r²SCAN gives La2Pd4CuAl3 (P-4m2) an electrons per atom (filled shells, Cu 3d) of 9.7, a band centre from the Fermi level (filled shells, Cu 3d) of -2.64 eV, an electrons per atom (filled shells, Al 3p) of 2.1 and a band centre from the Fermi level (filled shells, Al 3p) of -2.66 eV.
r2SCAN+U predicts that monoclinic Li3MnRuO6 (C2, monoclinic) has a hole mass (at 3° from [10−1]) of 2.8 m_e, a hole mass (at 2° from [101]) of 5.8 m_e and a hole mass (along b) of 6.7 m_e.